First-principles data

## Pt1 Se3 Te1 V1 (space group Cm), +3% (100) biaxial strain, out-of-plane dimension fixed
r²SCAN+D3(BJ) results
remark: doubtful: the average over energy may be far from the value at the Fermi level itself, and can even change the other way
density of states within about 0.2 eV of the Fermi level: 0.316 states/eV per atom
spin polarisation near the Fermi level: 54.36 %

## In4 Sc1 Ta2 (space group I4/mmm)
r2SCAN results
density of states within about 0.2 eV of the Fermi level: 0.433 states/eV per atom

## Ag2 Au1 In4 (space group C2/m)
optB88-vdW results
density of states within about 0.2 eV of the Fermi level: 0.404 states/eV per atom

## Fe1 Nb8 (space group Fmmm), P = 8 GPa
r²SCAN+rVV10 results
density of states within about 0.2 eV of the Fermi level: 0.907 states/eV per atom

## Ag5 Pt3 (space group Cmmm), under +6.75% shear between [100] and [010]
PBEsol results
density of states within about 0.2 eV of the Fermi level: 0.471 states/eV per atom
energy relative to the unstrained cell: 14.44 meV/atom
shear stress: 4.471 GPa

## Nb3 Ru5 Ti2 (space group P4/mmm), P = 2.5 GPa
SOGGA results
density of states within about 0.2 eV of the Fermi level: 0.884 states/eV per atom

## Co1 Ni1 Pt1 Si6 (space group Imm2)
PBEsol results
density of states within about 0.2 eV of the Fermi level: 0.152 states/eV per atom

## Mo1 Ni1 Ru2 (space group P4/mmm)
HSE06 results
density of states within about 0.2 eV of the Fermi level: 0.388 states/eV per atom
mean Fermi velocity: 7.273 10⁵ m/s